Calculated properties

V3SeBr7 (Cm)
functional: r2SCAN+U+rVV10
calculated band gap Eg: 1.1 eV

CaPtAl (Pnma), no spin
functional: DFT (r2SCAN)
calculated band gap Eg: 0.0 eV

Cu1 K1 Pd1 Se5 (P21/m, no. 11)
functional: r2SCAN+rVV10
calculated band gap Eg: 1.1 eV

Bi1 Mg2 Na3 O6 (C2/m, no. 12)
functional: DD-r2SCANH with spin-orbit coupling
calculated band gap Eg: 4.0 eV

Br6 Cs2 Na1 Sb1 (Fm-3m, no. 225)
functional: hybrid DFT (HSE06)
calculated band gap Eg: 3.2 eV

Cl6 Cs1 Rb1 Sc2 (P63/mmc, no. 194)
functional: hybrid DFT (HSE06)
calculated band gap Eg: 0.9 eV

Li2CuGaAs2 (I-42d)
functional: DFT (r2SCAN)
calculated band gap Eg: 0.5 eV

RbScS2 (R-3m)
functional: hybrid DFT (HSE06)
calculated band gap Eg: 2.8 eV

In1 Li1 Mg1 Ni1 (F-43m, no. 216)
functional: DFT (r2SCAN)
calculated band gap Eg: 0.0 eV

Au2 Br1 Cs3 (P4/mmm, no. 123)
functional: hybrid DFT (HSE06)
calculated band gap Eg: 2.0 eV

γ-lithium thiophosphate, start: r²SCAN
functional: GW (G0W0 from r2SCAN)
calculated band gap Eg: 4.9 eV

Cs2NaGaF6 (Fm-3m)
functional: hybrid DFT (HSE06)
calculated band gap Eg: 8.5 eV